Calculated properties

Crystal  Space group  Case  Theory  Result
Zr₃GeO₈  I4̄2m  point defect Ag_Zr (8-fold site), 1 out of 6  DFT-r2SCAN  lattice parameter along the a axis 5.043 Å; c-axis lattice parameter 10.53 Å; average distance from the impurity site to the 8 nearest atoms 2.297 Å; relative change in volume per atom 1.478 %
ordered Ag₂CuAl₃.₅In₀.₅  Pm  pair in the close arrangement  vdW-DF-C09  density of states within about 0.4 eV of the Fermi energy 0.343 states/eV per atom